First-principles data

At the r2SCAN+D3(BJ) level, monoclinic Ag3AlCu3Sn in Pm shows an electronic DOS in a window of about ±0.2 eV centered on the Fermi energy of 0.276 states/eV per atom.

At the DFT (PBEsol) level, purple plague (AuAl2) shows an electronic DOS in a window of about ±0.2 eV centered on the Fermi energy of 0.303 states/eV per atom, a Fermi-surface average of v_F of 10.98 10⁵ m/s, a shear modulus (VRH average) of 41.52 GPa, a Hill Young's modulus E_H of 111.2 GPa, an elastic stiffness coefficient c11 of 154.1 GPa and an elastic stiffness coefficient c12 of 95.64 GPa.

At the DFT-LDA level, Li3Ag3PAs in P3m1 shows an electronic DOS in a window of about ±0.2 eV centered on the Fermi energy of 0.052 states/eV per atom.

According to rSCAN, ZrC in P63/mmc (started as NiAs type) has an electronic DOS in a window of about ±0.2 eV centered on the Fermi energy of 0.251 states/eV per atom, a Fermi-surface average of v_F of 4.367 10⁵ m/s and an energy difference ΔE vs. the rock salt (B1) structure of 568.2 meV per atom.

At the DFT-LDA level, Li2CdSnGa2 in R3m shows an electronic DOS in a window of about ±0.2 eV centered on the Fermi energy of 0.359 states/eV per atom.

According to SCAN, monoclinic HfN4Nb2Ta in P2/m has an electronic DOS in a window of about ±0.2 eV centered on the Fermi energy of 0.372 states/eV per atom.

According to DFT (PBE), tetragonal Al2CoCu in P4/mmm has an electronic DOS in a window of about ±0.2 eV centered on the Fermi energy of 0.531 states/eV per atom, a Fermi-surface average of v_F of 4.572 10⁵ m/s, a shear modulus (VRH average) of 63.87 GPa, a Hill Young's modulus E_H of 167.8 GPa, an elastic stiffness coefficient c11 of 276.2 GPa and an elastic stiffness coefficient c12 of 47.05 GPa.

According to r2SCAN meta-GGA, rhombohedral GaHgTe2 in R-3m (remark: doubtful) has an electronic DOS in a window of about ±0.2 eV centered on the Fermi energy of 0.198 states/eV per atom.